DFT results

indium gallium oxide (amorphous, 1 In per 2 Ga), O atom (neighbours Ga at 1.89 Å (which has 5 O), In at 2.11 Å (5 O), In at 2.14 Å (5 O), In at 2.36 Å (6 O)), defect-free, quenched sample 4, 1 eV broadening, energy scale calibrated to ZnO's measured peak
functional: r2SCAN with half a core hole
remark: such values missed their lab check; a learned potential made the glass
oxygen K-edge XAS onset (0.25 Mb cross-section threshold): 531.65 eV
centre of gravity of the oxygen K-edge X-ray absorption spectrum over 528–548 eV: 539.01 eV
energy of the 1st of 5 peaks in the oxygen K-edge X-ray absorption spectrum: 533.4 eV
energy position of oxygen K-edge XANES peak 2 of 5: 534.9 eV
O K-edge XANES peak position (peak 3 of 5): 536.6 eV
position of the 4th of 5 absorption peaks at the O K edge: 540.6 eV

amorphous InGaZnO4 of low density (5.53 g/cm³), O atom (neighbours Zn at 1.91 Å (which has 4 O), In at 2.05 Å (4 O), In at 2.25 Å (6 O), In at 2.52 Å (6 O)), defect-free, quenched sample 6, 1 eV broadening, energy scale calibrated to ZnO's measured peak
functional: r2SCAN with a full core hole
remark: such values missed their lab check; a learned potential made the glass
oxygen K-edge XAS onset (0.25 Mb cross-section threshold): 531.39 eV
centre of gravity of the oxygen K-edge X-ray absorption spectrum over 528–548 eV: 538.53 eV
energy of the 1st of 4 peaks in the oxygen K-edge X-ray absorption spectrum: 533.3 eV
energy position of oxygen K-edge XANES peak 2 of 4: 535.2 eV
O K-edge XANES peak position (peak 3 of 4): 537.2 eV
position of the 4th of 4 absorption peaks at the O K edge: 542.0 eV

amorphous In-Ga oxide (In:Ga = 2:1), O atom (of a hydroxyl; neighbours In at 2.03 Å (which has 4 O), In at 2.17 Å (6 O); H at 0.969 Å; 0.97 Å from the defect) at interstitial H (charge +1; as a hydroxyl; nearest metals In at 2.4 Å, In at 2.4 Å, In at 3.0 Å, Ga at 3.1 Å and Ga at 3.1 Å), 1 eV broadening, energy scale calibrated to ZnO's measured peak
functional: r2SCAN with a full core hole
remark: such values missed their lab check; a learned potential made the glass
oxygen K-edge XAS onset (0.25 Mb cross-section threshold): 532.76 eV
centre of gravity of the oxygen K-edge X-ray absorption spectrum over 528–548 eV: 539.54 eV
energy of the 1st of 3 peaks in the oxygen K-edge X-ray absorption spectrum: 535.3 eV
energy position of oxygen K-edge XANES peak 2 of 3: 540.0 eV
O K-edge XANES peak position (peak 3 of 3): 546.4 eV

amorphous In-Ga-Zn oxide (In:Ga:Zn = 3:2:1), O atom (of a hydroxyl; neighbours Ga at 1.93 Å (which has 4 O), In at 2.33 Å (6 O), In at 2.60 Å (6 O); H at 0.973 Å; 0.97 Å from the defect) at interstitial H (charge +1; as a hydroxyl; nearest metals Ga at 2.4 Å, Zn at 2.7 Å, In at 2.7 Å, Ga at 2.8 Å and In at 3.2 Å), 1 eV broadening, energy scale calibrated to ZnO's measured peak
functional: LAK with a full core hole on r2SCAN geometries
remark: such values missed their lab check; a learned potential made the glass
oxygen K-edge XAS onset (0.25 Mb cross-section threshold): 533.82 eV
centre of gravity of the oxygen K-edge X-ray absorption spectrum over 528–548 eV: 538.96 eV
energy of the 1st of 4 peaks in the oxygen K-edge X-ray absorption spectrum: 535.6 eV
energy position of oxygen K-edge XANES peak 2 of 4: 537.9 eV
O K-edge XANES peak position (peak 3 of 4): 544.1 eV
position of the 4th of 4 absorption peaks at the O K edge: 546.3 eV

amorphous mixed oxide of indium, gallium and zinc in the atomic proportions 2:3:1, O atom (neighbours Ga at 1.84 Å (which has 5 O), Ga at 1.86 Å (5 O), Zn at 1.94 Å (5 O)), defect-free, quenched sample 1, 1 eV broadening, energy scale calibrated to ZnO's measured peak
functional: r2SCAN with half a core hole
remark: such values missed their lab check; a learned potential made the glass
oxygen K-edge XAS onset (0.25 Mb cross-section threshold): 532.74 eV
centre of gravity of the oxygen K-edge X-ray absorption spectrum over 528–548 eV: 539.39 eV
energy of the 1st of 3 peaks in the oxygen K-edge X-ray absorption spectrum: 535.1 eV
energy position of oxygen K-edge XANES peak 2 of 3: 540.8 eV
O K-edge XANES peak position (peak 3 of 3): 543.5 eV

amorphous mixed oxide of indium, gallium and zinc in the atomic proportions 1:4:1, O atom (neighbours Ga at 1.84 Å (which has 4 O), Ga at 1.89 Å (5 O), Ga at 2.22 Å (5 O); 3.43 Å from the defect) at an O vacancy (charge 0; the missing O was bonded to 3 Ga; nearest metals Ga at 1.5 Å, Ga at 1.6 Å, Ga at 2.6 Å, Ga at 3.5 Å and Zn at 3.5 Å), 1 eV broadening, energy scale calibrated to ZnO's measured peak
functional: r2SCAN with half a core hole
remark: such values missed their lab check; a learned potential made the glass
oxygen K-edge XAS onset (0.25 Mb cross-section threshold): 532.13 eV
centre of gravity of the oxygen K-edge X-ray absorption spectrum over 528–548 eV: 539.00 eV
energy of the 1st of 3 peaks in the oxygen K-edge X-ray absorption spectrum: 534.1 eV
energy position of oxygen K-edge XANES peak 2 of 3: 538.5 eV
O K-edge XANES peak position (peak 3 of 3): 545.7 eV

amorphous mixed oxide of indium, gallium and zinc in the atomic proportions 10:1:1, O atom (neighbours Zn at 2.02 Å (which has 5 O), In at 2.12 Å (6 O), In at 2.12 Å (5 O), In at 2.33 Å (6 O)), defect-free, quenched sample 5, 1 eV broadening, energy scale calibrated to ZnO's measured peak
functional: LAK with a full core hole on r2SCAN geometries
remark: such values missed their lab check; a learned potential made the glass
oxygen K-edge XAS onset (0.25 Mb cross-section threshold): 531.58 eV
centre of gravity of the oxygen K-edge X-ray absorption spectrum over 528–548 eV: 538.31 eV
energy of the 1st of 3 peaks in the oxygen K-edge X-ray absorption spectrum: 533.1 eV
energy position of oxygen K-edge XANES peak 2 of 3: 538.0 eV
O K-edge XANES peak position (peak 3 of 3): 544.4 eV

amorphous In-Zn oxide (In:Zn = 1:5), O atom (of a hydroxyl; neighbours Zn at 1.99 Å (which has 4 O), Zn at 2.00 Å (4 O), Zn at 2.08 Å (4 O); H at 0.977 Å; 0.98 Å from the defect) at interstitial H (charge +1; as a hydroxyl; nearest metals Zn at 2.5 Å, Zn at 2.5 Å, Zn at 2.5 Å, Zn at 2.6 Å and Zn at 2.7 Å), 1 eV broadening, energy scale calibrated to ZnO's measured peak
functional: r2SCAN with half a core hole
remark: such values missed their lab check; a learned potential made the glass
oxygen K-edge XAS onset (0.25 Mb cross-section threshold): 534.06 eV
centre of gravity of the oxygen K-edge X-ray absorption spectrum over 528–548 eV: 540.27 eV
energy of the 1st of 3 peaks in the oxygen K-edge X-ray absorption spectrum: 536.7 eV
energy position of oxygen K-edge XANES peak 2 of 3: 540.3 eV
O K-edge XANES peak position (peak 3 of 3): 543.7 eV

amorphous mixed oxide of indium, gallium and zinc in the atomic proportions 3:1:1, O atom (of a hydroxyl; neighbours Ga at 1.92 Å (which has 6 O), Zn at 2.03 Å (5 O), In at 2.59 Å (6 O); H at 0.984 Å; 0.98 Å from the defect) at interstitial H (charge +1; as a hydroxyl; nearest metals Ga at 2.4 Å, Zn at 2.4 Å, Zn at 2.7 Å, In at 3.0 Å and In at 3.2 Å), 1 eV broadening, energy scale calibrated to ZnO's measured peak
functional: LAK with a full core hole on r2SCAN geometries
remark: such values missed their lab check; a learned potential made the glass
oxygen K-edge XAS onset (0.25 Mb cross-section threshold): 533.99 eV
centre of gravity of the oxygen K-edge X-ray absorption spectrum over 528–548 eV: 539.65 eV
energy of the 1st of 2 peaks in the oxygen K-edge X-ray absorption spectrum: 536.2 eV
energy position of oxygen K-edge XANES peak 2 of 2: 539.9 eV

gallium zinc oxide (amorphous, 1 Ga per 1 Zn), O atom (neighbours Ga at 1.92 Å (which has 4 O), Zn at 2.00 Å (4 O), Zn at 2.01 Å (4 O), Zn at 2.15 Å (4 O); 3.04 Å from the defect) at an O vacancy (charge 0; the missing O was bonded to 2 Ga and 1 Zn; nearest metals Ga at 1.7 Å, Zn at 1.9 Å, Ga at 2.9 Å, Ga at 3.0 Å and Ga at 3.6 Å), 1 eV broadening, energy scale calibrated to ZnO's measured peak
functional: r2SCAN with a full core hole
remark: such values missed their lab check; a learned potential made the glass; includes a lasting rearrangement of the glass
oxygen K-edge XAS onset (0.25 Mb cross-section threshold): 532.51 eV
centre of gravity of the oxygen K-edge X-ray absorption spectrum over 528–548 eV: 538.43 eV
energy of the 1st of 3 peaks in the oxygen K-edge X-ray absorption spectrum: 533.7 eV
energy position of oxygen K-edge XANES peak 2 of 3: 535.1 eV
O K-edge XANES peak position (peak 3 of 3): 545.9 eV

amorphous In-Ga oxide (In:Ga = 1:1), O atom (of a hydroxyl; neighbours Ga at 1.88 Å (which has 4 O), In at 2.12 Å (6 O); H at 0.994 Å; 0.99 Å from the defect) at interstitial H (charge +1; as a hydroxyl; nearest metals Ga at 2.5 Å, In at 2.7 Å, In at 2.7 Å, Ga at 2.8 Å and In at 3.1 Å), 1 eV broadening, energy scale calibrated to ZnO's measured peak
functional: LAK with a full core hole on r2SCAN geometries
remark: such values missed their lab check; a learned potential made the glass
oxygen K-edge XAS onset (0.25 Mb cross-section threshold): 533.34 eV
centre of gravity of the oxygen K-edge X-ray absorption spectrum over 528–548 eV: 539.98 eV
energy of the 1st of 2 peaks in the oxygen K-edge X-ray absorption spectrum: 537.7 eV
energy position of oxygen K-edge XANES peak 2 of 2: 539.8 eV

amorphous mixed oxide of indium, gallium and zinc in the atomic proportions 1:2:1, O atom (neighbours Ga at 1.84 Å (which has 5 O), Ga at 1.86 Å (5 O), Zn at 2.08 Å (5 O), Zn at 2.09 Å (4 O)), defect-free, quenched sample 5, 1 eV broadening, energy scale calibrated to ZnO's measured peak
functional: LAK with a full core hole on r2SCAN geometries
remark: such values missed their lab check; a learned potential made the glass
oxygen K-edge XAS onset (0.25 Mb cross-section threshold): 532.44 eV
centre of gravity of the oxygen K-edge X-ray absorption spectrum over 528–548 eV: 539.32 eV
energy of the 1st of 2 peaks in the oxygen K-edge X-ray absorption spectrum: 535.1 eV
energy position of oxygen K-edge XANES peak 2 of 2: 539.6 eV

gallium zinc oxide (amorphous, 1 Ga per 2 Zn), O atom (neighbours Ga at 1.87 Å (which has 4 O), Zn at 1.97 Å (4 O), Zn at 2.03 Å (4 O), Zn at 2.43 Å (5 O); 2.29 Å from the defect) at an O vacancy (charge +2; the missing O was bonded to 1 Ga and 2 Zn; nearest metals Zn at 2.0 Å, Ga at 2.0 Å, Zn at 2.2 Å, Ga at 3.2 Å and Zn at 3.2 Å), 1 eV broadening, energy scale calibrated to ZnO's measured peak
functional: LAK with a full core hole on r2SCAN geometries
remark: such values missed their lab check; a learned potential made the glass; includes a lasting rearrangement of the glass
oxygen K-edge XAS onset (0.25 Mb cross-section threshold): 531.95 eV
centre of gravity of the oxygen K-edge X-ray absorption spectrum over 528–548 eV: 538.06 eV
energy of the 1st of 2 peaks in the oxygen K-edge X-ray absorption spectrum: 533.7 eV
energy position of oxygen K-edge XANES peak 2 of 2: 539.3 eV

amorphous mixed oxide of indium, gallium and zinc in the atomic proportions 1:3:2, O atom (neighbours Ga at 1.84 Å (which has 4 O), Ga at 1.88 Å (5 O), In at 2.17 Å (5 O)), defect-free, quenched sample 7, 1 eV broadening, energy scale calibrated to ZnO's measured peak
functional: r2SCAN with half a core hole
remark: such values missed their lab check; a learned potential made the glass
oxygen K-edge XAS onset (0.25 Mb cross-section threshold): 532.40 eV
centre of gravity of the oxygen K-edge X-ray absorption spectrum over 528–548 eV: 539.08 eV
energy of the 1st of 4 peaks in the oxygen K-edge X-ray absorption spectrum: 535.3 eV
energy position of oxygen K-edge XANES peak 2 of 4: 538.5 eV
O K-edge XANES peak position (peak 3 of 4): 540.6 eV
position of the 4th of 4 absorption peaks at the O K edge: 546.7 eV

indium gallium oxide (amorphous, 3 In per 1 Ga), O atom (of those within 4 Å) whose 1s level changes most at an O vacancy (charge +2)
functional: r2SCAN with half a core hole
remark: such values missed their lab check; a learned potential made the glass; some sites aren't minima in HSE06; some sites include a lasting rearrangement of the glass
onset energy E_onset of the O K absorption edge at 0.25 Mb (average of the 6 sites with a first coordination shell of 3 In, 1 eV broadening, calibrated against the measured ZnO peak): 530.89 eV
site-averaged oxygen K-edge X-ray absorption onset for the 6 atoms bound to 3 indium and 1 gallium (taken at 0.25 Mb after 1 eV broadening and calibration to the experimental peak of ZnO): 531.73 eV
onset energy E_onset of the O K absorption edge at 0.25 Mb (average of the 8 sites with a first coordination shell of 4 In, 1 eV broadening, calibrated against the measured ZnO peak): 531.26 eV
E_centroid (O K-edge XAS, 528–548 eV, 1 eV broadening, calibrated to expt. ZnO peak, avg. of 35 sites): 538.47 eV
lowest of 35 site-resolved oxygen K-edge absorption centroids (taken from 528 to 548 eV, spectra broadened by 1 eV and calibrated to the experimental ZnO peak): 537.73 eV
highest O K-edge XAS centroid among 35 sites (528–548 eV window, 1 eV broadening, aligned to the experimental peak of ZnO): 539.25 eV

amorphous In-Zn oxide (In:Zn = 5:1), O atom (neighbours In at 2.17 Å (which has 6 O), In at 2.19 Å (5 O), In at 2.25 Å (5 O), In at 2.41 Å (6 O); 1.79 Å from the defect) at an O vacancy (charge +2; the missing O was bonded to 4 In; nearest metals In at 2.1 Å, In at 2.2 Å, In at 2.3 Å, In at 2.3 Å and In at 3.4 Å), 1 eV broadening, energy scale calibrated to ZnO's measured peak
functional: r2SCAN with a full core hole
remark: such values missed their lab check; a learned potential made the glass; includes a lasting rearrangement of the glass
oxygen K-edge XAS onset (0.25 Mb cross-section threshold): 531.32 eV
centre of gravity of the oxygen K-edge X-ray absorption spectrum over 528–548 eV: 537.69 eV
energy of the 1st of 2 peaks in the oxygen K-edge X-ray absorption spectrum: 533.0 eV
energy position of oxygen K-edge XANES peak 2 of 2: 537.1 eV

gallium zinc oxide (amorphous, 1 Ga per 5 Zn), O atom (neighbours Zn at 1.96 Å (which has 4 O), Zn at 2.03 Å (4 O), Zn at 2.05 Å (4 O), Zn at 2.10 Å (4 O)), defect-free, quenched sample 2, 1 eV broadening, energy scale calibrated to ZnO's measured peak
functional: r2SCAN with half a core hole
remark: such values missed their lab check; a learned potential made the glass
oxygen K-edge XAS onset (0.25 Mb cross-section threshold): 531.51 eV
centre of gravity of the oxygen K-edge X-ray absorption spectrum over 528–548 eV: 538.58 eV
energy of the 1st of 3 peaks in the oxygen K-edge X-ray absorption spectrum: 533.7 eV
energy position of oxygen K-edge XANES peak 2 of 3: 537.3 eV
O K-edge XANES peak position (peak 3 of 3): 547.0 eV

amorphous In-Ga-Zn oxide (In:Ga:Zn = 2:1:3), O atom (neighbours Ga at 1.93 Å (which has 4 O), In at 2.08 Å (5 O), In at 2.23 Å (6 O); 1.95 Å from the defect) at an O vacancy (charge +2; the missing O was bonded to 3 In and 1 Zn; nearest metals In at 2.1 Å, In at 2.4 Å, In at 2.7 Å, Zn at 2.8 Å and Zn at 3.4 Å), 1 eV broadening, energy scale calibrated to ZnO's measured peak
functional: r2SCAN with half a core hole
remark: such values missed their lab check; a learned potential made the glass; includes a lasting rearrangement of the glass
oxygen K-edge XAS onset (0.25 Mb cross-section threshold): 531.06 eV
centre of gravity of the oxygen K-edge X-ray absorption spectrum over 528–548 eV: 538.48 eV
energy of the 1st of 4 peaks in the oxygen K-edge X-ray absorption spectrum: 533.0 eV
energy position of oxygen K-edge XANES peak 2 of 4: 538.3 eV
O K-edge XANES peak position (peak 3 of 4): 542.4 eV
position of the 4th of 4 absorption peaks at the O K edge: 545.5 eV

amorphous mixed oxide of indium, gallium and zinc in the atomic proportions 4:1:1, random O atom, defect-free
functional: LAK with a full core hole on r2SCAN geometries
remark: such values missed their lab check; a learned potential made the glass
56-site average of the O K-shell photoabsorption threshold E_th (0.25 Mb crossing, 1 eV smearing, calibrated to the experimental ZnO peak position): 531.77 eV
lowest O K-edge XAS onset energy among 56 sites (at a cross section of 0.25 Mb, broadened by 1 eV, aligned to the experimental ZnO peak): 530.85 eV
maximum O K-edge absorption onset over 56 sites (cross-section threshold 0.25 Mb, 1 eV broadening, calibrated to the measured ZnO peak): 532.73 eV
SD (1σ) of the O K-edge XANES onset energy over 56 sites: 0.44 eV
site-averaged oxygen K-edge X-ray absorption onset for the 9 atoms bound to 2 indium and 1 gallium (taken at 0.25 Mb after 1 eV broadening and calibration to the experimental peak of ZnO): 531.86 eV

indium zinc oxide (amorphous, 2 In per 1 Zn), O atom (of a hydroxyl; neighbours In at 2.23 Å (which has 5 O), In at 2.25 Å (5 O), In at 2.29 Å (6 O); H at 0.993 Å; 0.99 Å from the defect) at interstitial H (charge +1; as a hydroxyl; nearest metals Zn at 2.3 Å, In at 2.6 Å, In at 2.7 Å, In at 2.8 Å and In at 3.0 Å), 1 eV broadening, energy scale calibrated to ZnO's measured peak
functional: r2SCAN with a full core hole
remark: such values missed their lab check; a learned potential made the glass
oxygen K-edge XAS onset (0.25 Mb cross-section threshold): 533.33 eV
centre of gravity of the oxygen K-edge X-ray absorption spectrum over 528–548 eV: 539.42 eV
energy of the 1st of 2 peaks in the oxygen K-edge X-ray absorption spectrum: 536.3 eV
energy position of oxygen K-edge XANES peak 2 of 2: 539.2 eV

amorphous Ga-Zn oxide (Ga:Zn = 2:1), O atom (neighbours Ga at 1.88 Å (which has 4 O), Ga at 1.88 Å (4 O), Ga at 2.03 Å (5 O); 3.34 Å from the defect) at an O vacancy (charge 0; the missing O was bonded to 2 Ga and 2 Zn; nearest metals Zn at 2.1 Å, Ga at 2.2 Å, Ga at 2.2 Å, Zn at 2.3 Å and Ga at 3.5 Å), 1 eV broadening, energy scale calibrated to ZnO's measured peak
functional: LAK with a full core hole on r2SCAN geometries
remark: such values missed their lab check; a learned potential made the glass
oxygen K-edge XAS onset (0.25 Mb cross-section threshold): 532.35 eV
centre of gravity of the oxygen K-edge X-ray absorption spectrum over 528–548 eV: 538.67 eV
energy of the 1st of 2 peaks in the oxygen K-edge X-ray absorption spectrum: 534.1 eV
energy position of oxygen K-edge XANES peak 2 of 2: 539.9 eV

gallium zinc oxide (amorphous, 5 Ga per 1 Zn), O atom (neighbours Ga at 1.90 Å (which has 4 O), Ga at 1.90 Å (5 O), Ga at 2.12 Å (5 O), Zn at 2.14 Å (4 O); 3.09 Å from the defect) at an O vacancy (charge +2; the missing O was bonded to 3 Ga and 1 Zn; nearest metals Ga at 2.1 Å, Ga at 2.3 Å, Ga at 2.8 Å, Zn at 2.9 Å and Ga at 3.1 Å), 1 eV broadening, energy scale calibrated to ZnO's measured peak
functional: LAK with a full core hole on r2SCAN geometries
remark: such values missed their lab check; a learned potential made the glass; includes a lasting rearrangement of the glass
oxygen K-edge XAS onset (0.25 Mb cross-section threshold): 532.81 eV
centre of gravity of the oxygen K-edge X-ray absorption spectrum over 528–548 eV: 538.67 eV
energy of the 1st of 2 peaks in the oxygen K-edge X-ray absorption spectrum: 534.2 eV
energy position of oxygen K-edge XANES peak 2 of 2: 537.1 eV

amorphous In-Ga-Zn oxide (In:Ga:Zn = 1:1:2), mean spectrum of 8 random O atoms, defect-free, quenched sample 8, 1 eV broadening, energy scale calibrated to ZnO's measured peak
functional: LAK with a full core hole on r2SCAN geometries
remark: such values missed their lab check; a learned potential made the glass
oxygen K-edge XAS onset (0.25 Mb cross-section threshold): 531.62 eV
centre of gravity of the oxygen K-edge X-ray absorption spectrum over 528–548 eV: 538.40 eV
energy of the 1st of 2 peaks in the oxygen K-edge X-ray absorption spectrum: 533.9 eV
energy position of oxygen K-edge XANES peak 2 of 2: 537.9 eV

amorphous In-Ga oxide (In:Ga = 1:5), O atom (neighbours Ga at 1.86 Å (which has 4 O), Ga at 1.87 Å (5 O), In at 2.05 Å (5 O); 3.35 Å from the defect) at an O vacancy (charge 0; the missing O was bonded to 1 In and 2 Ga; nearest metals Ga at 1.3 Å, Ga at 1.4 Å, In at 2.6 Å, Ga at 3.3 Å and In at 3.7 Å), 1 eV broadening, energy scale calibrated to ZnO's measured peak
functional: LAK with a full core hole on r2SCAN geometries
remark: such values missed their lab check; a learned potential made the glass
oxygen K-edge XAS onset (0.25 Mb cross-section threshold): 532.44 eV
centre of gravity of the oxygen K-edge X-ray absorption spectrum over 528–548 eV: 538.81 eV
energy of the 1st of 3 peaks in the oxygen K-edge X-ray absorption spectrum: 534.3 eV
energy position of oxygen K-edge XANES peak 2 of 3: 537.8 eV
O K-edge XANES peak position (peak 3 of 3): 539.6 eV

amorphous In-Ga-Zn oxide (In:Ga:Zn = 1:3:6), O atom (neighbours Zn at 1.89 Å (which has 4 O), Zn at 1.90 Å (4 O), Zn at 2.05 Å (4 O), Zn at 2.05 Å (4 O)), defect-free, quenched sample 7, 1 eV broadening, energy scale calibrated to ZnO's measured peak
functional: r2SCAN with a full core hole
remark: such values missed their lab check; a learned potential made the glass
oxygen K-edge XAS onset (0.25 Mb cross-section threshold): 532.07 eV
centre of gravity of the oxygen K-edge X-ray absorption spectrum over 528–548 eV: 538.98 eV
energy of the 1st of 3 peaks in the oxygen K-edge X-ray absorption spectrum: 534.0 eV
energy position of oxygen K-edge XANES peak 2 of 3: 536.7 eV
O K-edge XANES peak position (peak 3 of 3): 543.6 eV

amorphous mixed oxide of indium, gallium and zinc in the atomic proportions 5:1:6, O atom (neighbours Zn at 1.85 Å (which has 3 O), Ga at 1.85 Å (4 O), Zn at 2.00 Å (4 O), Zn at 2.40 Å (4 O); 3.93 Å from the defect) at an O vacancy (charge +2; the missing O was bonded to 1 In and 3 Zn; nearest metals Zn at 2.2 Å, In at 2.3 Å, Zn at 2.3 Å, Zn at 2.9 Å and Zn at 3.7 Å), 1 eV broadening, energy scale calibrated to ZnO's measured peak
functional: LAK with a full core hole on r2SCAN geometries
remark: such values missed their lab check; a learned potential made the glass; includes a lasting rearrangement of the glass
oxygen K-edge XAS onset (0.25 Mb cross-section threshold): 532.18 eV
centre of gravity of the oxygen K-edge X-ray absorption spectrum over 528–548 eV: 538.54 eV
energy of the 1st of 4 peaks in the oxygen K-edge X-ray absorption spectrum: 534.5 eV
energy position of oxygen K-edge XANES peak 2 of 4: 537.9 eV
O K-edge XANES peak position (peak 3 of 4): 542.2 eV
position of the 4th of 4 absorption peaks at the O K edge: 545.0 eV